Simulation summary

Crystal & Space group & Case & Theory & Result \\
\hline
In$_{2}$AlMgSr$_{2}$ & No. 8 & under uniaxial strain of +2.25% in the [010] direction, other dimensions fixed & PET-OMAD-S (machine-learned potential) & lowest zone-center optical phonon frequency (negative if imaginary) 69.04 cm^-1 \\
HgZn3S2Te2 & R3m & - & DFT (PBEsol) & lowest zone-center optical phonon frequency (negative if imaginary) 18.71 cm^-1 \\
ordered Hf$_{0.5}$Zr$_{0.5}$S$_{0.75}$Se$_{1.25}$ & No. 156 & +1.5% biaxial strain parallel to (0001) & r²SCAN+D3(BJ) & mean atomic volume 24.9 Å³/atom \\
TaV3C4 & Pm-3m & - & HISS & mean atomic volume 9.3 Å³/atom \\